Simulation summary

| Crystal | Symmetry | Case | Theory | Remark | Result |
|---|---|---|---|---|---|
| MoAl5 | R-3c | Bi substituting for Al (next to 10 Al and 2 Mo), 10% Bi | HSEsol | - | density of states within about 0.4 eV of the Fermi level 0.331 states/eV per atom |
| hexagonal BaIr2In9 | No. 191 | cadmium dopant on an indium site (Cd(In)) (10-fold site), site fraction 1/18 | r2SCAN+SOC | doubtful: it includes the strain energy of another functional's geometry | substitution energy 0.05 eV |
| orthorhombic Ga3Al3As4Sb2 | No. 25 | neutral gallium on the antimony site (Ga(Sb)) (site 2 of 2), 24-atom simulation cell, with respect to the elemental phases | r2SCAN+rVV10 | doubtful: it includes the strain energy of another functional's geometry | defect formation energy 1.67 eV |
| tetragonal Rb2PtBr2I4 | No. 139 | - | MN15 | - | calculated widest gap near the Fermi level 2.588 eV; calculated gap between filled and empty levels 2.588 eV |
| imiterite (Ag2HgS2) | No. 14 | (010) surface plane, slab thickness = 11.8 Å | TASK | - | calculated band gap 1.54 eV |
| rhombohedral K8Na3Tl13 | No. 166 | neutral vacancy on the potassium sublattice (V(K)) (16-fold site), 24-atom simulation cell, with respect to the elemental phases | PET-OMAD-S (machine-learned potential) | - | defect formation energy 0.78 eV |
| AuAg2In | I-4m2 | (100) surface, 6.3 Å film | r2SCAN meta-GGA | - | density of states within about 0.2 eV of the Fermi level 0.310 states/eV per atom |
| orthorhombic CaV2O5 | No. 59 | iron dopant on a calcium site (Fe(Ca)), site fraction 1/4 | SCAN0 | not the ground state | calculated widest gap near the Fermi level 3.846 eV; calculated gap between filled and empty levels 3.846 eV; net spin moment of the cell 12 μB; largest spin moment on one atom 3.734 μB |